clean Si0.75Ge0.25(001)-(2×1) surface of a layer commensurate with the silicon lattice (−1.0% in-plane strain), reaction Pb (adatom) + Si (top layer) → Pb (top layer) + Si (adatom) (an adatom's exchange into the top layer), slab model with a 2.36 nm² lateral cell; RPBE//r2SCAN+rVV10 (remark: not checked against measurements; one random arrangement of the alloy); reaction energy 0.39 eV